DFT results

- SnGeSSe3 [P3m1, trigonal], +1.6% biaxial strain in the (0001) plane: HSE12s computed band gap 0.67 eV
- TlRbLa2O4 [P-6m2, hexagonal], on the lattice of CsRbLa2O4: PBEsol mean distance to the nearest neighbour 2.593 Å, mean distance from the Tl site to its 6 nearest neighbours 3.013 Å
- Hf2CAs [P6_3/mmc, hexagonal], -2% biaxial strain in the (0001) plane: PBEsol+SOC volume 15.1 Å³ per atom
- SrNbS3 [Pm-3m, cubic]: PBEsol density of states within about 0.2 eV of the Fermi level 0.277 states/eV per atom
- KVSe2O8 [C2/m]: SevenNet-l3i5 (machine-learned potential) bulk modulus 28 GPa
- FeCoPd6 [P4/mmm, tetragonal], -2.25% biaxial strain in the (001) plane: PBEsol energy relative to the unstrained cell 10.07 meV/atom, mean in-plane stress, positive in tension -5.555 GPa
- Ta6FeAlGa [P-6, hexagonal], +1% uniaxial strain along [0001]: r2SCAN mean transverse strain -0.366 %
- TiMnCoSn [F-43m]: PBEsol bulk modulus 198 GPa